Within r²SCAN, Sc5In2N7 (space group I4/mmm) (-2% biaxial strain in the (110) plane) is found to have an average electron effective mass of 0.29 m₀.
Within r²SCAN, In3Ga2Al3P8 (space group Cm) (-1.5% biaxial strain in the (001) plane) (remark: doubtful) is found to have an average electron effective mass of 0.37 m₀.
Within GGA-PBE, chalcopyrite LiInS2 is found to have an average electron effective mass of 0.31 m₀.
SnC (space group P63mc, #186) (uniaxial [1-100] strain of +1.5%) was studied in GGA-PBEsol, where its average electron effective mass equals 0.09 m₀.
Within GFN1-xTB (tight binding), ordered Mo0.75W0.25S2 (space group Pmm2, #25) (biaxially strained by +1.6% in the (010) plane, cell otherwise fixed) (remark: doubtful: it relaxed to a cell whose proportions differ from the given one's by over 8%) is found to have an average electron effective mass of 0.79 m₀.
Within SCAN, Ta2O5 (space group Cmmm, #65) ((001)-plane biaxial strain: -3%) (remark: doubtful) is found to have an average electron effective mass of 0.41 m₀.
Within r²SCAN, BiFe2AlO6 (space group R3, #146) is found to have an average electron effective mass of 1.85 m₀.
Within GGA-PBEsol, NaSbSe2 (space group R-3m, #166) is found to have an average electron effective mass of 0.16 m₀.
Within r²SCAN, TiSn2S5Se (space group P3m1, #156) (remark: doubtful) is found to have an average electron effective mass of 1.10 m₀.
ordered PbZr0.5Ti0.5O3 (space group Imm2, #44) was studied in LDA+U (remark: doubtful), where its average electron effective mass equals 0.29 m₀.
cubic Li3Bi (space group Fm-3m) was studied in GGA-PBEsol, where its average electron effective mass equals 0.35 m₀.
Within r²SCAN, Mg4Zn3O7 (space group R-3m) (+2.4% biaxial strain in the (0001) plane) is found to have an average electron effective mass of 0.37 m₀.
Within LDA, ordered MoTe0.5S1.5 (space group Cm, #8) (uniaxial [001] strain of +1%) (remark: doubtful) is found to have an average electron effective mass of 0.58 m₀.
Li2SnWO6 (space group R3) was studied in PBEsol+U, where its average electron effective mass equals 0.74 m₀.
A nanosheet of In2Ga4Se3S3 (+6% uniaxial strain along the shortest lattice vector) was studied in GGA-PBE, where its average electron effective mass equals 0.20 m₀.
ordered SrHf0.5Zr0.5O3 (space group I4/m, #87) ((001)-plane biaxial strain: -1%) was studied in GGA-PBE, where its average electron effective mass equals 0.69 m₀.
Within GGA-PBEsol, CaPbTi2O6 (space group P4mm) (+2.4% uniaxial strain along [110], other dimensions held) (remark: doubtful) is found to have an average electron effective mass of 0.72 m₀.
ordered Cd0.25Zn0.75S (space group Cm, #8) (under an applied pressure of 12 GPa) was studied in GGA-PBE, where its average electron effective mass equals 0.19 m₀.
ordered Ge0.125Si0.875C (space group R3m, #160) was studied in GFN1-xTB (tight binding), where its average electron effective mass equals 0.62 m₀.
Within GGA-PBE, Cs2Li2SiO4 (space group P-1) (-3.6% biaxial strain in the (100) plane) is found to have an average electron effective mass of 0.47 m₀.
ordered Al0.75Ga0.25P (space group P-43m, #215) was studied in GGA-PBEsol, where its average electron effective mass equals 0.62 m₀.
Na2SrSnS4 (space group I-42m) was studied in r²SCAN, where its average electron effective mass equals 0.35 m₀.
α-Si3N4 (space group P31c) was studied in GLLB-SC, where its average electron effective mass equals 0.42 m₀. When Si3N4 (amorphous) is measured, the electron mass is 0.5 m_e (film, approximate value).
HfO2 (space group Pca21, #29) (+2% [100] uniaxial strain, lateral dimensions fixed) was studied in GGA-PBEsol, where its average electron effective mass equals 1.61 m₀.
Pb3ZrTi2O9 (space group Pmm2, #25) ((001)-plane biaxial strain: +2%) was studied in GLLB-SC (remark: doubtful), where its average electron effective mass equals 1.60 m₀.
Within BLYP, Ba2ZnTeO6 (space group Fm-3m, #225) (biaxially strained by +2% in the (001) plane, cell otherwise fixed) is found to have an average electron effective mass of 0.17 m₀.
AgTaO3 (space group R-3c, #167) (uniaxial [0001] strain of +0.75%) was studied in revTPSS, where its average electron effective mass equals 0.45 m₀.
In2AlPAs2 (space group Cm, #8) (+1.6% [010] uniaxial strain, lateral dimensions fixed) was studied in LDA, where its average electron effective mass equals 0.05 m₀.
Within LDA, ordered In0.25Ga0.25Al0.5N (space group Pm, #6) is found to have an average electron effective mass of 0.21 m₀.
ordered In0.8Ga0.2P (space group Imm2, #44) was studied in GGA-PBEsol, where its average electron effective mass equals 0.06 m₀.
KBiHf2O6 (space group P4/mmm, #123) was studied in GGA-PBEsol, where its average electron effective mass equals 0.43 m₀.
InI (space group Cmcm, #63) (uniaxial [010] strain of +1.6%) was studied in r2SCAN+D3(BJ), where its average electron effective mass equals 0.25 m₀.